Computed values

formula; space group; case; method; remark; result
ZrTi5S8; Cmmm; -1.5% uniaxial strain along [001]; GFN1-xTB (tight binding); -; density of states within about 0.4 eV of the Fermi level 2.932 states/eV per atom
Co2Pd2Cu3; Imm2; +2% strain applied along the [100] axis; DFT (PBEsol); -; volume 12.2 Å³ per atom
C14H12Cl6Si2; P-1; 1.5 GPa; GLLB-SC; doubtful; hole mass (harmonic mean over directions) 3.345 m_e
PuZn2; Fd-3m; -; DFT (PBEsol); -; formation energy -0.27 eV per atom
HfGeN2O; Cc; -1.5% biaxial strain in the (001) plane; TASK; doubtful; mean electron effective mass 1.77 electron masses
PbZn3S4; R3m; in the unit cell of PbZn3Se4; DFT-LDA; -; calculated band gap 0.71 eV
Ti4Si3Ge; P2/m; +3% strain applied along the [100] axis; DFT (PBEsol); -; volume 14.8 Å³ per atom
Sn3In2Se3Te3; C2/m; -; r2SCAN meta-GGA; -; formation energy -0.35 eV per atom
YIr3Si2; P6/mmm; -; DFT (PBEsol); -; calculated band gap 0.00 eV
TaWMo4CuIr; Pmm2; +3% equibiaxial strain in (010); MS1; -; calculated band gap 0.00 eV
Na2CdMnCl6; R3; -; DFT (PBEsol); -; mean electron effective mass 1.21 electron masses
FeWO4Cl; Pmmn; spins up-down-up-down; DFT-LDA; -; net magnetic moment 0.00 μB per atom
GaSb2Se; C2/m; starting from the P-1 structure; HLE16; -; calculated band gap 0.00 eV
BaCa5O6; C2/m; +3% equibiaxial strain in (001); DFT (PBEsol); -; calculated smallest direct gap 3.195 eV
zircon-type ytterbium arsenate; -; -1.5% strain applied along the [001] axis; HSE12; 4f levels left out; calculated smallest direct gap 6.654 eV
SrAg2AlSe4; I222; -; DFT (PBEsol); -; density of states within about 0.2 eV of the Fermi level 0.309 states/eV per atom